Simulation summary

AuCu5 in Cmmm by r2SCAN => shear modulus of elasticity 50 GPa, Young's modulus 136 GPa
Sc4O in P2/m, (102)-oriented surface by r2SCAN (remark: on (102), next to Sc) => final-state energy for H2 dissociation onto adjacent sites (r2SCAN) -1.99 eV
CaSr4O5 in C2/m by an optimally tuned hybrid with spin-orbit coupling => theoretical band-gap energy 5.8 eV
Sn3NiHf5 in P63/mcm, (21-30)-oriented surface, non-spin-polarized by PBEsol => surface energy 1.7 J/m^2
GaZn2Ba3 in C2/c by PBEsol => E_form -0.2 eV atom⁻¹
TcTi3 in Immm by r2SCAN => average volume per atom 16 Å3/atom
Ta2HfTe6 in C2/m by r2SCAN+rVV10, harmonic => r2SCAN frequency of the lowest optical mode at Γ (negative values denote imaginary frequencies) 36 1/cm, frequency of the top phonon branch at Γ at the r2SCAN level, ignoring LO-TO splitting 206 1/cm, DFT (r2SCAN) frequency of the lowest-lying period-doubling lattice mode (imaginary taken as negative) 19 1/cm, r2SCAN imaginary soft-mode frequency (most negative value, 0 if none) 0 1/cm, ω_max (r2SCAN) 211 1/cm, avg. phonon freq. (DFT, r2SCAN) 113 1/cm
GaRuMo6 in Pm-3 by r2SCAN => crystallographic density D_x 10.20 g/cm³, energy above the convex hull of competing phases 77 meV/atom, cohesive energy 5.38 eV atom⁻¹, density of states at the Fermi level 1.11 per eV per atom
Ga3O3N in R-3m by r2SCAN => compression modulus 213 GPa
NbSc5N6 in C2/m, (10-1)-oriented surface by r2SCAN => vacuum work function 2.3 eV
TlTaWO6 in Ima2 by r2SCAN+rVV10, without spin-orbit coupling, over all directions => electron effective mass m* 2.18 m0
Ga3LaSrO7 in Cmm2 by r2SCAN => theoretical band-gap energy 4.0 eV